First-principles data

Sc2Ge2Te5 (R3m), Se substituting for Te (site 4 of 5), 1 in 20 / r2SCAN-L / N(E) within ~0.4 eV of EF: 0.208 states/eV per atom
rhombohedral TaNb₂WS₈ (R3m, #160), neutral point defect Ta_Nb (site 2 of 2), 36-atom supercell / r2SCAN+SOC / N(E) within ~0.4 eV of EF: 0.495 states/eV per atom